At the ωB97X-D3(BJ) level, the bimolecular gas-phase exchange HfH3Cl + AlH3 → HfH4 + AlH2Cl shows a ΔSr(T = 298 K, P = 1 bar) of -1.5 J/(mol K) and a ZPE correction to ΔH_rxn of -0.1 kJ mol⁻¹.